compound & space group & system & functional & remark & result \\
\hline
ordered Mg$_{0.5}$Hg$_{0.25}$Zn$_{0.25}$Te & P$\bar{4}$m2, tetragonal & Ga replacing Zn, 1 in 4 & LDA & doubtful & total magnetic moment per cell 0.406 μ_B; max. atomic spin moment m$_s$ 0.087 μ_B \\
Bi3PS3 & P21/m & (010) surface, 8.1 Å film & HSE06 & - & E$_{vac}$ − E$_{VBM}$ 5.27 eV \\
Al2B2P3Sb & R3m & (11-20) surface, 3.7 Å film & LDA & doubtful: it includes the strain energy of another functional's geometry & surface energy γ 0.84 J/m2 \\
CoTeI & C2/m, monoclinic & - & LDA+U & without LO-TO splitting & highest Γ-point phonon frequency 267 cm-1 \\
NaCl-type GdP & - & - & PBEsol & - & near-Fermi-level density of states (DOS, window half-width ≈ 0.2 eV) 0.112 states/eV per atom; spin polarization near E$_F$ 37.63 %; max. atomic spin moment m$_s$ 6.799 μ_B \\
K$_2$MnI$_5$(100) & I4mm, tetragonal & 8.3 Å film & HISS & - & E$_{vac}$ − E$_{VBM}$ 6.87 eV \\
Ca$_2$Rh$_2$Sb & C2/c, monoclinic & - & r2SCAN & - & a-axis lattice constant 9.953 angstrom; lattice constant b 5.697 angstrom; lattice parameter c 7.929 angstrom; D$_{calc}$ 6.179 g/cc; mean NN distance 2.792 angstrom; angle β between the conventional lattice vectors a and c 102.9 degrees \\
AgInHfS$_3$(110) & Cmcm, orthorhombic & 10.5 Å film & HSE06 & - & theoretical band-gap energy 1.49 eV \\
ordered PtS$_{0.5}$Se$_{0.75}$Te$_{0.75}$ & Pm, monoclinic & I replacing Te (site 2 of 3), 16.7% I & vdW-DF3-opt2 & - & near-Fermi-level density of states (DOS, window half-width ≈ 0.4 eV) 0.346 states/eV per atom \\
BaSrCuGe(11$\bar{2}$0) & R3m, rhombohedral & 10.8 Å film & PBEsol & - & surface energy γ 0.61 J/m2 \\
Ti2Rh4Ni2B & I4/mmm & - & PET-OMat-S (machine-learned potential) & - & elastic tensor component C$_{44}$ 88.95 GPa; Poisson's ratio from the Hill-averaged bulk and shear moduli 0.318; speed of sound (longitudinal, polycrystalline) 6.031 km s⁻¹; polycrystalline transverse sound velocity 3.116 km s⁻¹; Debye temperature derived from elastic moduli 443.3 K \\
Nb$_4$MnFe$_3$ & Im$\bar{3}$m, cubic & - & HISS & - & theoretical band-gap energy 0.00 eV \\